First-principles data

At the transition-state theory on r²SCAN+rVV10 level, the reaction [C2H3O2]* + MoOCl4 → Cl* + [C2H3O2]MoOCl3* at a full inhibitor layer of acetic acid (bound by AcOH → C2H3O2* + ½ H2; 7.4 per nm²) on bare W(110) (1.48 nm² cell, gas at 10 Pa) (remark: not checked against measurements; each molecule is taken to wait as the bound ion; from a constrained structure, not a true saddle; its electronic state is in doubt; the adsorbed precursor is ionized, so this holds only at about one per cell; with estimated vibrations) shows a log10 of the prefactor of the reaction from the adsorbed state in s⁻¹ (400 °C) of 11.8 and a log10 of the rate constant of the reaction from the adsorbed state in s⁻¹ (400 °C) of -19.7. At the transition-state theory on r²SCAN+rVV10 level, the reaction N-H* + Ru(PhEt)(Et-chd) → N-Ru(Et-chd)(PhEt·H)* (Ru(PhEt)(Et-chd) = (1-ethyl-1,4-cyclohexadiene)(ethylbenzene)ruthenium) on amorphous Si₃N₄, surface groups: 4.3 NH₂/nm² + 4.3 NH/nm² (1.16 nm² supercell, gas pressure 10 Pa) (remark: this method missed its lab check on sticking probabilities; a lower path may exist; crowded by its periodic images; its edge-sharing tetrahedra may be unusually reactive; one patch of a glass that a learned potential made; the adsorbed and transition states count from slightly different forms of the surface; the reference surface relaxed to a lower form; the slab has a lower form; with estimated vibrations) shows a log10 of the prefactor of the reaction from the adsorbed state in s⁻¹ (250 °C) of 11.6 and a log10 of the rate constant of the reaction from the adsorbed state in s⁻¹ (250 °C) of -6.2. At the transition-state theory on r²SCAN+rVV10 level, the reaction MoO2Cl2 → MoOCl2* + O* on bare Ru(10-10) (0.92 nm² cell, gas at 10 Pa) (remark: this method missed its lab check on sticking probabilities; a higher saddle may lie on the way; r2SCAN+rVV10's magnetism here may be an artefact; with estimated vibrations) shows a log10 of the prefactor of the reaction from the adsorbed state in s⁻¹ (250 °C) of 13.4 and a log10 of the rate constant of the reaction from the adsorbed state in s⁻¹ (250 °C) of 6.5. According to transition-state theory on r²SCAN+rVV10, the reaction O-H* + MoO2Cl2 → O-MoO2Cl* + HCl at a full inhibitor layer of butylphosphonic acid (bound by BuPO3H2 + OH* → PC4H10O3* + H2O; 3.4 per nm²), less one molecule per cell, on amorphous SiO₂ with 4.1×10¹⁴ OH/cm² (1.45 nm² supercell, gas pressure 10 Pa) (remark: not checked against measurements; an unconfirmed saddle; one patch of a glass that a learned potential made; the slab has a lower form; with estimated vibrations) has a log10 of the prefactor of the reaction from the adsorbed state in s⁻¹ (400 °C) of 13.2 and a log10 of the rate constant of the reaction from the adsorbed state in s⁻¹ (400 °C) of 5.3. According to transition-state theory on r²SCAN+rVV10, the reaction [CH3O]* + Ru(EtCp)2 → EtCp* + [CH3O]Ru(EtCp) (Ru(EtCp)2 = bis(ethylcyclopentadienyl)ruthenium) at a full inhibitor layer of trimethoxy(propyl)silane (bound by Si(nPr)(OMe)3 → SiC5H13O2* + CH3O*; 1.7 per nm²) on clean TiN(100) (1.78 nm² supercell, gas pressure 10 Pa) (remark: not checked against measurements; from a constrained structure, not a true saddle; its electronic state is in doubt; with estimated vibrations) has a log10 of the prefactor of the reaction from the adsorbed state in s⁻¹ (250 °C) of 13.5 and a log10 of the rate constant of the reaction from the adsorbed state in s⁻¹ (250 °C) of -44.8. At the transition-state theory on r²SCAN+rVV10 level, the reaction Mo(CO)6 → Mo(CO)5* + CO at a full inhibitor layer of acetylacetone (enol) (bound by Hacac + OH* → C5H7O2* + H2O; 3.6 per nm²) on amorphous Al₂O₃ with 7.2×10¹⁴ OH/cm² (1.11 nm² supercell, gas pressure 10 Pa) (remark: not checked against measurements; a surface atom is drawn up, over an unknown barrier; an unconfirmed saddle; one patch of a glass that a learned potential made; the slab has a lower form; with estimated vibrations) shows a log10 of the prefactor of the reaction from the adsorbed state in s⁻¹ (250 °C) of 12.9 and a log10 of the rate constant of the reaction from the adsorbed state in s⁻¹ (250 °C) of -6.5.